{"compound": "InSbSTe₂", "system": "nanosheet", "method": "GGA-PBE", "lowest optical phonon at the zone centre (negative if imaginary) [cm⁻¹]": -28.47}